Simulation summary

Compound & Space group & Case & Theory & Remark & Result \\
\hline
Al3Ni & Pnma & aluminum-on-nickel-site plus nickel monovacancy pair & PBEsol + transition-state theory with r²SCAN vibrations & the same calculation in r2SCAN missed its lab check on diffusion in compounds; a lower path may exist & log10 of the defect diffusion coefficient along the b axis in cm²/s at 300 °C -20.1 \\
an O vacancy with added H near the interface of amorphous Al2O3 on bixbyite In2O3(001) & - & 4.7 Å into the bixbyite In2O3 from interface 1 & r²SCAN & one site in one model; a metastable level in HSE06; the passivant doesn't stay bonded at the defect; the same calculation in HSE06 missed its lab check & +2/+1 thermodynamic transition level with respect to the VBM of bixbyite In2O3 0.63 eV \\
TS of the oxidative addition Ni(CO)3(g) + SiH2Cl2(g) → Ni(SiH2Cl)Cl(CO)3(g) & - & singlet PES & ωB97X-D3(BJ) & - & breaking Si–Cl bond length 3.74 Å; order of the breaking silicon-chlorine bond from Mayer analysis 0.03; forming Ni–Si bond length 2.29 Å; Mayer bond order of the forming Ni-Si bond 0.77; forming Ni–Cl bond length 2.29 Å; Mayer bond order of the forming Ni-Cl bond 0.75 \\
clean NiSi(010) slab (Miller indices referred to the Pnma cell with b shortest) & - & surface Si atom (bonded to 4 Ni and Si, and to C of the adsorbate; 0.1 Å above the adsorbate-free surface's top heavy atom) beside reacted CF3COOH (split into OH (on Si) and C2F3O (on Ni and Si)), surface concentration Γ = 0.89 nm⁻² & PBEsol ΔSCF on r²SCAN+rVV10 geometries & its lab check passed, but had no case like this; the thin slab distorts; the surface is metastable, as it has a lower form; other products may be lower & Si 2p3/2 BE (vs. E_F, one-point calibration to experiment) 99.32 eV; Si 2p3/2 CLS relative to the substrate component -0.45 eV \\
wurtzite BeO & - & H_i-H_i, ground-state configuration in each charge state & HSE & the pair may not be bound; not checked against measurements & change in defect formation energy at -1.5% volumetric strain under hydrostatic deformation, charge state +2, Fermi level at the VBM 190 meV; change in defect formation energy at +1.5% volumetric strain under hydrostatic deformation, charge state +2, Fermi level at the VBM -192 meV; E_form(ε_biax = -2%) − E_form(ε_biax = 0), (001) plane, q = +2, E_F = E_V 361 meV; E_form(ε_biax = +2%) − E_form(ε_biax = 0), (001) plane, q = +2, E_F = E_V -141 meV; ΔE_form (-1% strain, uniaxial stress ∥ [100], q = +2, E_F at VBM, most stable orientation) 49 meV; ΔE_form (+1% strain, uniaxial stress ∥ [100], q = +2, E_F at VBM, most stable orientation) -36 meV \\
layered hexagonal (held flat) Al0.75Sc0.25N with Lu on 12.5% of the cation sites & - & stress-free, one quasi-random Al30Sc12Lu6N48 cell & r²SCAN+rVV10 & - & effective coordination number of N 4.4; mean interatomic distance from N to its bonded neighbors 2.030 Å \\
H at an interstitial site in amorphous In-Ga-Zn oxide (In:Ga:Zn = 1:1:4 at. ratio) & - & E_F at CBM, ½H2 as reference state, 156-atom structure no. 2 & HSE06 (relaxed in HSE06) & a learned potential made the glass; the activation energy is too high, to judge by measurements & ΔE_f(min) + ΔE_m(long-range) for charge state +1 0.17 eV \\
BN & F-43m & Sc on B's site at the coherent twin boundary on (111), a rotation twin, charge 0 & PBEsol on r²SCAN geometries & not checked against measurements & E_seg at the site nearest the fault plane, negative for binding -0.100 eV; segregation energy at the lowest-energy site near the fault (negative = bound) -0.538 eV \\
SiH4(ad) → SiH3(ad) + H(ad) on Co/Si-terminated CoSi(100) precovered with 20.5 × 10¹⁴ Co atoms/cm² & - & surface cell area 1.17 nm² & optB88-vdW//rev-vdW-DF2 & not checked against measurements; it may split as it lands; an adsorbed state may be short-lived & Δ_rE for separately adsorbed species -0.90 eV \\
gaseous Mo(CF3)F5 & - & name: pentafluoro(trifluoromethyl)molybdenum & ωB97M-V without VV10//ωB97X-D3(BJ) & not checked against measurements & average static electronic dipole polarizability 9.66 Å3 \\
amorphous In-Ga-Zn oxide (In:Ga:Zn = 1:4:1) & - & Ga atom (bonded to 4 O; 3.79 Å from the defect) at an O vacancy (charge +2; the missing O was bonded to 3 Ga; nearest metals Ga at 2.0 Å, Ga at 2.1 Å, Ga at 2.2 Å, Ga at 2.9 Å and Ga at 3.5 Å) & r²SCAN & such values missed their lab check; a learned potential made the glass; includes a lasting rearrangement of the glass; the sign means little, as η is near 1 & ⁷¹Ga quadrupole coupling constant (C_Q) 14.2 MHz; quadrupolar asymmetry parameter η_Q 1 \\
non-crystalline Al2O3 with 7.2 surface OH groups per square nanometer & - & reaction [C5H7O2]* + Mo(NMe2)4 → NMe2* + [C5H7O2]Mo(NMe2)3* (Mo(NMe2)4 = tetrakis(dimethylamido)molybdenum) at a full inhibitor layer of acetylacetone (enol) (bound by Hacac + OH* → C5H7O2* + H2O; 3.6 per nm²), lateral cell area 1.11 nm², under 10 Pa of gas & transition-state theory on HSE06-D3(BJ)//r²SCAN+rVV10 & not checked against measurements; a higher saddle may lie on the way; from a constrained structure, not a true saddle; in the adsorbed product the ligand only bridges to the surface; one patch of a glass that a learned potential made; the product can fall back, so it assumes a further step that takes 1 s; the slab has a lower form; with estimated vibrations & common logarithm of the net per-site reaction rate in s⁻¹ at 150 °C, competition from other reactions ignored -40.4; common logarithm of the net per-site reaction rate in s⁻¹ at 250 °C, competition from other reactions ignored -36.2; common logarithm of the net per-site reaction rate in s⁻¹ at 350 °C, competition from other reactions ignored -33.4 \\
gaseous Ga(C10H18N3)H2 (C10H18N3 has SMILES CN(C)Cc1ccc(CN(C)C)[n-]1) & - & from the crystal with space group P21/c, 4 formula units per primitive cell, hypothetical packing copied from the Al analogue & rev-vdW-DF2 & - & dipole moment magnitude 1.68 D; mean distance between bonded gallium and nitrogen atoms 2.243 Å \\
gas-phase reaction e + CH3CO → CH3⁺ + CO + 2e & - & parent molecule: acetyl radical & B2GP-PLYP-D3(BJ)//ωB97X-D3(BJ) & not checked against measurements & reaction threshold energy from thermochemistry at 0 K 10.24 eV \\
gaseous AlF2(NH2) & - & name: amidodifluoroaluminium & PBE0-D3(BJ)//ωB97X-D3(BJ) & not checked against measurements & first adiabatic ionization energy 10.10 eV; EA_adiab 0.41 eV; first VDE of the corresponding monoanion 1.39 eV \\
(100) silicon substrate, originally bare with buckled dimers in a p(2×2) pattern, that has taken up 0.8 × 10¹⁴ HF/cm² & - & recoil ejection of H from the surface, primary knock-on atom H, 0.07 Å deeper than the outermost atom, 1 H–Si bond to the slab, directed along the normal toward vacuum, 1.18 nm² cell, 0 K & HSE06 on r²SCAN geometries & the same calculation in r2SCAN missed its lab check on differences between elements' cohesive energies & frozen-geometry removal energy E_rem of neutral H 3.46 eV \\